DFT results

Compound & Case & Functional & Remark & Result \\
\hline
fluorinated monoclinic HfO2(-111), with 18.3 F per nm² & one impact of a neutral 25 eV Cl atom, incident along the normal, on a line that passes 1.14 Å from F 1.0 Å above the top and 1.30 Å from Hf 0.5 Å below the top, slab at 0 K, at the moment of the greatest force on the projectile & r2SCAN molecular dynamics & one trajectory, not a mean & force experienced by the projectile 20.2 eV/Å; rNN(projectile–Hf) 1.89 angstrom; projectile depth d below the host's uppermost atom (d < 0 above it) -0.59 angstrom; Ek(projectile) 6.96 eV \\
free-standing SLG & one impact of a neutral 25 eV H atom, 0° incidence along the surface normal, b = 1.10 Å and b = 1.11 Å for two top-layer C atoms, Ts = 0 K, when the projectile feels the largest force & r2SCAN molecular dynamics & one trajectory, not a mean & force experienced by the projectile 4.0 eV/Å; rNN(projectile–C) 1.12 angstrom; projectile depth d below the host's uppermost atom (d < 0 above it) -0.27 angstrom; Ek(projectile) 21.99 eV \\